Computed values

Formula  Space group  Case  Functional  Remark  Result
Si  Fd$\bar{3}$m, No. 227  cleavage along a (111) plane doped with Te at Si sites, Γ_Te = 1.95 nm⁻² (1 per 4 primitive 2D cells), cell charge q = 0, cut between atomic planes spaced by 2.36 Å, post-cleavage state with Te on the geometry-optimized surface  r²SCAN  may depend on the slab's thickness; may be a surface state  vacuum-referenced binding energy of the highest occupied state of the Te-bearing face 5.27 eV
SiC  P63mc  (10-11) surface, 4H polytype, 15.5 Å slab, relaxed in the 1×1 cell, cut between atomic planes 0.48 Å apart, with Si outermost on one side and C on the other  r²SCAN  may depend on the slab's thickness; may be a surface state  vacuum-referenced binding energy of the highest occupied state at the Si-terminated face 5.38 eV; vacuum-referenced binding energy of the highest occupied state at the C-terminated face 4.83 eV